Within PBEsol+D3(BJ), trigonal CuI (space group P-3m1) is found to have a min. optical phonon freq. at Γ (imag. as negative) of 46.89 cm^-1.